r²SCAN+rVV10 predicts that anti-Th3P4-type La4Bi3 has a magnetisation of 0.13 T and a spin polarisation at Fermi level of -13 %.
r2SCAN predicts that V6MnNi (space group P4/mmm) has a magnetisation of 0.070 T and a spin polarisation at Fermi level of -67 %.
r2SCAN predicts that La2Si (space group Pnma, orthorhombic) has a magnetisation of 0.23 T and a spin polarisation at Fermi level of 31 %.
r²SCAN+rVV10 gives CsPuTe2 (space group R-3m, rhombohedral) a magnetisation of 0.36 T.
r2SCAN gives Y6NiIr5 (space group Cmmm, orthorhombic) a magnetisation of 0.038 T and a spin polarisation at Fermi level of 24 %.
r2SCAN gives Mo15S19 (space group P63/m, hexagonal) a magnetisation of 0.014 T and a spin polarisation at Fermi level of -17 %.
r²SCAN+U gives Cs2RbMo3F12 (space group R-3m) a magnetisation of 0.10 T.
r²SCAN+rVV10 predicts that K2CuCrSe4 (space group Fddd, orthorhombic) has a magnetisation of 0.055 T and a spin polarisation at Fermi level of 100 %.
r2SCAN predicts that HfCrCo (space group Amm2) has a magnetisation of 0.56 T and a spin polarisation at Fermi level of 2 %.
r²SCAN+U gives Cs2NpV3F12 (space group C2/m, monoclinic) a magnetisation of 0.46 T and a spin polarisation at Fermi level of 100 %.
r²SCAN+U predicts that Tl3UCl7 (space group P1, triclinic) has a magnetisation of 0.066 T.
r2SCAN gives Ba2Sr6PdPt (space group Fm-3m) a magnetisation of 0.016 T and a spin polarisation at Fermi level of -28 %.